Calculated properties

compound  symmetry  case  theory  result
TiN  Fm-3m  [011]-oriented step edge on the (100) face, unreconstructed monolayer-high step on vicinal (7 -1 1) with 10.4 Å wide terraces, second most favorable edge termination in PBEsol at the midpoint of the chemical potential range, 3-fold Ti as its least coordinated atom, N-deficient by 0.5 atoms per step repeat compared with bulk plus terraces, average for 5-fold coordinated Ti with a 2.53 Å bond cutoff  DFT-PBEsol  outward displacement from the bulk site (normal to the vicinal surface) -0.10 Å; mean change in its bond lengths from the bulk -1.0 %; centre of its occupied d states (relative to the Fermi level) -3.45 eV
RuAl  Pm-3m  step along [010] on the Al-ended (100) surface, unreconstructed, one layer high, from the vicinal (501) surface with terraces 14.9 Å wide, second lowest-energy edge termination in PBEsol at midway chemical potentials, whose least coordinated atom is Al with 8 neighbours, with 0.5 fewer Al atoms per period than the crystal and its terraces would have, mean over the Al atoms with 9 neighbours within 3.09 Å  DFT-PBEsol  outward displacement from the bulk site (normal to the vicinal surface) -0.18 Å; mean change in its bond lengths from the bulk -2.6 %
Ru  P63/mmc  step along [1-210] (that of faces tilted towards (10-10)) on the (10-11) surface, unreconstructed, terrace ending in a close pair of planes, one layer high, from the vicinal (30-32) surface with terraces 13.4 Å wide, second lowest-energy edge termination in PBEsol, whose least coordinated atom is Ru with 6 neighbours, mean over the Ru atoms with 8 neighbours within 3.15 Å  DFT-PBEsol  outward displacement from the bulk site (normal to the vicinal surface) -0.11 Å; mean change in its bond lengths from the bulk -1.6 %; centre of its occupied d states (relative to the Fermi level) -2.63 eV
Cu  Fm-3m  [1-12]-oriented step edge on the (110) face, stepped (5 3 -1) face without reconstruction, monolayer steps, 4.1 Å terrace width, 6-coordinate Cu atom counting bonds up to 3.03 Å  DFT-PBEsol  outward displacement from the bulk site (normal to the vicinal surface) -0.15 Å; mean change in its bond lengths from the bulk -2.8 %; centre of its occupied d states (relative to the Fermi level) -2.30 eV
Co  P63/mmc  (10-10) surface, 17.0 Å slab, relaxed in the 1×1 cell, cut between atomic planes 1.42 Å apart, for the Co atom 0.62 Å below the outermost atom  DFT-PBEsol  outward displacement from the bulk site 0.01 Å; lateral displacement from the bulk site 0.00 Å; Bader charge -0.03 e; shortest Co-Co distance 2.414 Å; atomic magnetic moment 1.69 μB
NiAl  Pm-3m  step running parallel to [011] on Al-terminated (100) terraces, vicinal (6 -1 1), 12.2 Å terraces, step height one layer, no reconstruction, lowest-energy PBEsol edge termination at mid-range μ, minimum edge CN = 7 on Al, Al deficit of 1 per period vs. bulk plus terraces, for Al with CN = 10 within 2.98 Å  DFT-PBEsol  outward displacement from the bulk site (normal to the vicinal surface) 0.07 Å; mean change in its bond lengths from the bulk 0.1 %
Ir  Fm-3m  [010]-oriented step edge on the (100) face, stepped (301) face without reconstruction, monolayer steps, 5.8 Å terrace width, 8-coordinate Ir atom counting bonds up to 3.25 Å  DFT-PBEsol  outward displacement from the bulk site (normal to the vicinal surface) -0.11 Å; mean change in its bond lengths from the bulk -1.7 %; centre of its occupied d states (relative to the Fermi level) -3.03 eV
WSi2  -  [1-11]-oriented step edge on the (110) face, C11b structure, unreconstructed, one layer high, from the vicinal (3 2 -1) surface with terraces 9.8 Å wide, second lowest-energy edge termination in PBEsol at midway chemical potentials, whose least coordinated atom is Si with 5 neighbours, with 1 more Si atom per period than the crystal and its terraces would have, mean over the W atoms with 8 neighbours within 3.13 Å  DFT-PBEsol  outward displacement from the bulk site (normal to the vicinal surface) -0.15 Å; mean change in its bond lengths from the bulk -1.4 %; centre of its occupied d states (relative to the Fermi level) -2.40 eV
Mo  Im-3m  (2 1 1) facet, 15.4 Å thick slab, relaxed (1×1) surface, cleaved between atomic layers 1.29 Å apart, Mo atom 1.07 Å below the topmost atom  DFT-r2SCAN  outward displacement from the bulk site 0.03 Å; lateral displacement from the bulk site 0.04 Å; Bader charge 0.04 e; shortest Mo-Mo distance 2.639 Å
CoSi2  -  A-type step on the (111) surface, fluorite structure, unreconstructed, terrace ending in a whole Si-Co-Si layer, one layer high, from the vicinal (335) surface with terraces 11.9 Å wide, second lowest-energy edge termination in PBEsol at midway chemical potentials, whose least coordinated atom is Si with 5 neighbours, stoichiometric, for the Co atom with 5 neighbours within 2.76 Å  DFT-PBEsol  outward displacement from the bulk site (normal to the vicinal surface) -0.05 Å; mean change in its bond lengths from the bulk -1.5 %; centre of its occupied d states (relative to the Fermi level) -1.76 eV
Rh  Fm-3m  [11-2]-oriented open step edge on the (111) face, stepped (465) face without reconstruction, monolayer steps, 13.3 Å terrace width, 6-coordinate Rh atom counting bonds up to 3.20 Å  DFT-PBEsol  outward displacement from the bulk site (normal to the vicinal surface) -0.14 Å; mean change in its bond lengths from the bulk -2.7 %; centre of its occupied d states (relative to the Fermi level) -2.21 eV
Al  Fm-3m  (3 1 0) facet, 15.8 Å thick slab, relaxed (1×1) surface, cleaved between atomic layers 0.63 Å apart, Al atom 1.79 Å below the topmost atom  DFT-r2SCAN  outward displacement from the bulk site -0.02 Å; lateral displacement from the bulk site 0.01 Å; Bader charge -0.01 e; shortest Al-Al distance 2.764 Å
NiSi2  -  open step along [11-2] on the (111) surface, fluorite structure, unreconstructed, terrace ending in a whole Si-Ni-Si layer, one layer high, from the vicinal (021) surface with terraces 3.8 Å wide, second lowest-energy edge termination in PBEsol at midway chemical potentials, whose least coordinated atom is Ni with 4 neighbours, with 1 fewer Si atom per period than the crystal and its terraces would have, mean over the Si atoms with 9 neighbours within 2.80 Å  DFT-PBEsol  outward displacement from the bulk site (normal to the vicinal surface) 0.06 Å; mean change in its bond lengths from the bulk 0.4 %